First-principles data

[rev-vdW-DF2//r2SCAN+rVV10] amorphous HfO2 with 6.7 OH per nm², reaction CoCp(CO)2 → Co(C5H5)(CO)* + CO (CoCp(CO)2 = dicarbonyl(cyclopentadienyl)cobalt), 1.19 nm² cell (remark: not checked against measurements; one patch of a glass that a learned potential made; other bonds change too): reaction energy before product desorption, relative to the separated reactants = 0.51 eV, reaction energy from the separated reactants to the separated products = 0.72 eV, energy cost of desorbing the volatile by-product = 0.21 eV
[HSE06-D3(BJ)//r2SCAN+rVV10] Si(100)(2×1) saturated with one OH/H pair per dimer (all OH on one side of the row), reaction O-H* + MoCl5 → O-MoCl4* + HCl, slab cell with a surface area of 1.18 nm² (remark: not checked against measurements; other bonds change too): reaction energy before product desorption, relative to the separated reactants = -1.21 eV, reaction energy from the separated reactants to the separated products = -0.88 eV, energy cost of desorbing the volatile by-product = 0.33 eV
[r2SCAN+rVV10] pristine (100) surface of TiN, reaction [C4H9S]* + TiBr4 → Br* + [C4H9S]TiBr3 at a full inhibitor layer of butanethiol (bound by BuSH → C4H9S* + ½ H2; 5.6 per nm²), less one molecule per cell,, slab cell with a surface area of 1.78 nm² (remark: not checked against measurements; in the adsorbed product the ligand only bridges to the surface; other bonds change too; the reference layer relaxed to a lower form): reaction energy before product desorption, relative to the separated reactants = -0.46 eV
[rev-vdW-DF2//r2SCAN+rVV10] bare Ru(0001), reaction Ru(tmm)(CO)3 → C7H5O3Ru* + H* (by C-H scission; Ru(tmm)(CO)3 = tricarbonyl(trimethylenemethane)ruthenium) at a full inhibitor layer of butyl(dimethylamino)dimethylsilane (bound by SiMe2(nBu)(NMe2) → SiC8H20N* + ½ H2; 1.9 per nm²), 1.57 nm² cell (remark: not checked against measurements; no path to this product was searched; the inhibitors move aside, over an unknown barrier): reaction energy before product desorption, relative to the separated reactants = -2.87 eV
[r2SCAN+rVV10] amorphous InGaZnO₄ surface with an OH density of 6.9 nm⁻², reaction MoOCl4 → MoOCl3* + Cl*, slab cell with a surface area of 1.16 nm² (remark: not checked against measurements; one patch of a glass that a learned potential made; other bonds change too; the slab has a lower form): reaction energy before product desorption, relative to the separated reactants = -2.27 eV
[optB88-vdW//r2SCAN+rVV10] clean p(2×2)-reconstructed Ge(100) surface with asymmetric dimers, reaction Si3H8 → SiH2(SiH3)* + SiH3*, slab cell with a surface area of 1.28 nm² (remark: not checked against measurements): reaction energy before product desorption, relative to the separated reactants = -1.84 eV
[r2SCAN+rVV10] amorphous SiO₂ surface with an OH density of 4.1 nm⁻², reaction O-H* + Mo(MeCp)(CO)2(NO) → O-Mo(CO)2(NO)* + MeCpH (Mo(MeCp)(CO)2(NO) = dicarbonyl(methylcyclopentadienyl)(nitrosyl)molybdenum) at a full inhibitor layer of acetic acid (bound by AcOH + OH* → C2H3O2* + H2O; 3.4 per nm²), less one molecule per cell,, slab cell with a surface area of 1.45 nm² (remark: not checked against measurements; one patch of a glass that a learned potential made; the slab has a lower form): reaction energy before product desorption, relative to the separated reactants = -0.30 eV, reaction energy from the separated reactants to the separated products = 0.12 eV
[r2SCAN+rVV10] bare (001) face of TiSi₂ in the C54 structure (Strukturbericht notation), reaction C3H9Si* → CH3* + C2H6Si* at a full inhibitor layer of (dimethylamino)trimethylsilane (bound by SiMe3(NMe2) → SiC3H9* + C2H6N*; 1.3 per nm²), slab cell with a surface area of 1.57 nm² (remark: this method missed its lab check on layers' densities and losses; the products may lie far above their lowest places; the slab has a lower form): reaction energy ΔE, products in the adsorbed state = 0.66 eV